Within PBE0-D3(BJ)/SMD//B3LYP-D4, the water-only wet etch step on an oxidized Hf nitride surface (cluster Hf(OH)3-NH2, Hf-N bond hydrolyzed) (hydrolysis in pure water, 3 additional explicit water molecules) (remark: this method missed its lab check; the metal has fewer neighbors than in many solids, so may react far more easily than its film; the metal may hold too few waters; ωB97M-V's barriers on metals are below measured ones) is found to have a maximum Gibbs energy rise from the reactants or any minimum to a later transition state at 25 °C of 53.3 kJ/mol and a lg(k/s⁻¹) per bond from Eyring theory in pure H2O at 25 °C of 3.5. the aqueous cleavage of the Mo-O bond of MoO2(OH)-OMoO2OH (a cluster model of MoO3) by H2PO4⁻ (3 further explicit waters, etchant at 1 mol/L, a path on which the metal first binds the new group) was studied in ωB97M-V/SMD//B3LYP-D4 (remark: this method missed its lab check; the metal has fewer neighbors than in many solids, so may react far more easily than its film; the metal may hold too few waters; ωB97M-V's barriers on metals are below measured ones; forms with a further bridge, which can be much lower, were left out), where its maximum Gibbs energy rise from the reactants or any minimum to a later transition state at 25 °C equals 31.7 kJ/mol and its log10 of the reaction rate per bond in 1/s from the Eyring equation at 25 °C with 1 M etchant equals 7.2. Within ωB97M-V/C-PCM//B3LYP-D4, the aqueous cleavage of the Ge-Ge bond of GeH3-GeH3 (a cluster model of germanium) by F⁻ with NH4⁺ (3 additional explicit water molecules, 1 M preassociated etchant, direct pathway without adduct formation) (remark: this method missed its lab check; ωB97M-V's barriers for Ge and SiGe are far above those from measured etch rates) is found to have a maximum Gibbs energy rise from the reactants or any minimum to a later transition state at 25 °C of 144.2 kJ/mol and a common logarithm of the transition-state theory (TST) rate per bond per second with 1 molar pre-associated etchant at 25 °C of -12.5. the aqueous cleavage of the Si-Br bond of Si(SiH3)3-Br (a cluster model of silicon after a halogen's etch) by HF2⁻ (2 further explicit waters, etchant at 1 mol/L, associative path) was studied in LC-ωPBE-D3(BJ)/SMD//B3LYP-D4 (remark: this method missed its lab check; rough, as its top isn't a saddle), where its maximum Gibbs energy rise from the reactants or any minimum to a later transition state at 25 °C equals 32.8 kJ/mol and its log10 of the reaction rate per bond in 1/s from the Eyring equation at 25 °C with 1 M etchant equals 7.0.